DFT results

Calculations on La₃Rh₂Ga₉ in Immm with DFT-r2SCAN yield a CIE 1976 lightness of 80, an a* value of -3, a b* (CIELAB color) of 2 and a colour coordinate C* (CIELAB) of 4. With DFT-r2SCAN, we obtain for La₂Ir₄GaSb₃ in P4̄m2 an average Bader volume of La of 21.4 Å3, an average Bader volume of Ir of 23.4 Å3, an average Bader volume of Ga of 14.2 Å3 and an average Bader volume of Sb of 19.8 Å3. Calculations on Y₃PtCu₃ in Imm2 with DFT-r2SCAN yield a product of resistivity and electron mean free path along the least favourable axis of 18.2 ×10⁻¹⁶ Ω m². With DFT-r2SCAN, we obtain for NbMn₂Ga₅ in I4/mmm a formation energy from the elements of -0.23 eV per atom. With r2SCAN+rVV10, we obtain for Cs₃Sr₂CeSe₆ in C2/m a theoretical VBM–CBM gap of 0.00 eV. With DFT-r2SCAN, we obtain for Zn₂GaTaN₄ in Pmn2₁ an electron band mass of 0.61 m₀. With r2SCAN+rVV10, we obtain for NaSnBrCl₂ in P2₁/m a bromine electric field gradient (Vzz) of -4.94 ×10²¹ V/m², a quadrupole asymmetry parameter for bromine of 0.82, a magnitude of the Br quadrupole coupling constant of 36.9 MHz and a highest ν_NQR(Br) of 20.4 MHz. Calculations on SrRhPd₂Ga₄ in R3̄m with DFT-r2SCAN yield a magnitude of the Pd quadrupole coupling constant of 14.8 MHz and a highest ν_NQR(Pd) of 4.44 MHz. With r2SCAN+rVV10, we obtain for CuIn₃Se₅ in P1 an electron band mass of 0.11 m₀. With DFT-r2SCAN, we obtain for Ti3Ru4Al in I4/mmm an avg. Bader charge (Ti) of 1.45 e, an avg. Bader charge (Ru) of -1.55 e and an avg. Bader charge (Al) of 1.84 e. Calculations on Na₂FeIrO₆ in Cm with DFT-HSE06 yield a largest unsigned sphere-projected magnetic moment among iron sites of 3.95 μ_B, a largest unsigned sphere-projected magnetic moment among iridium sites of 0.74 μ_B and a largest unsigned sphere-projected magnetic moment among oxygen sites of 0.31 μ_B. Calculations on BaPdThSe₃ in Cmcm with r2SCAN+rVV10 yield a theoretical direct band gap with SOC of 1.04 eV. Calculations on CaSnSb in P4/nmm with r2SCAN+rVV10 yield a K0 of 38 GPa. With DFT-HSE06, we obtain for FeHfCl₆ in C2/c a theoretical VBM–CBM gap of 3.60 eV. With DFT-r2SCAN, we obtain for Zn2Ga2Al3 in P-1 a product of resistivity and electron mean free path along the least favourable axis of 9.22 ×10⁻¹⁶ Ω m². With r2SCAN+rVV10, we obtain for SeF in P1 a me* (3° from [111̄]) of 0.84 m₀, a me* (20° from [11̄1]) of 1.5 m₀ and a me* (11° from [011]) of 2.5 m₀. Calculations on CaZr₄Rh₅ in P4/mmm with DFT-r2SCAN yield a K0 of 122 GPa. With r2SCAN+rVV10, we obtain for BaHoAuTe₃ in Cmcm a shortest Au–Te bond length of 2.75 Å, a shortest Ho–Te bond length of 3.07 Å and a shortest Ba–Te bond length of 3.48 Å. Calculations on NaTlCeF6 in P-31c with DFT-r2SCAN yield a cerium electric field gradient (Vzz) of 11.3 ×10²¹ V/m², a quadrupole asymmetry parameter for cerium of 0.00, a fluorine electric field gradient (Vzz) of 2.40 ×10²¹ V/m² and a quadrupole asymmetry parameter for fluorine of 0.39. With r2SCAN+rVV10, we obtain for Pd5SnTe2 in I4/mmm a modulus of elasticity in shear of 36.6 GPa, a Young's modulus of 89.6 GPa, a Poisson's ratio ν of 0.22, a mass density of 9.51 g/cm3, a B of 50.2 GPa and a universal anisotropy index A^U of 0.56. Calculations on KLiMgCl₄ in P2₁/m with r2SCAN+rVV10 shifted to the HSE06 gap yield a refractive index n (λ → ∞) of 1.61, an ε∞ of 2.60, a refractive index at a wavelength of 589 nm of 1.63, a long-wavelength Δn of 0.016, a Δn(589 nm) of 0.017 and a constringence of 50. Calculations on Ni₂Ru₄Pt₃ in C2/m with DFT-r2SCAN yield a reflectance at a wavelength of 450 nm of 76 %, a reflectance at a wavelength of 550 nm of 77 %, a reflectance at a wavelength of 633 nm of 78 % and a reflectance at a wavelength of 650 nm of 79 %. Calculations on potassium tetrafluoroiodate(III) (KIF₄) in I4/mcm with DFT-r2SCAN yield an average Bader volume of K of 19.5 Å3, an average Bader volume of I of 23.6 Å3 and an average Bader volume of F of 16.9 Å3. Calculations on La₂Ni₄Si₃P in P4mm with DFT-r2SCAN (remark: metallic, and in good metals electrons carry most of the heat) yield a B/G ratio of 1.76, a longitudinal acoustic velocity of 5.80 km s⁻¹, a vt of 3.30 km s⁻¹, a Debye sound velocity vD of 3.67 km s⁻¹, a characteristic Debye temperature Θ of 433 K and a κ_min of 1.1 W/(m·K).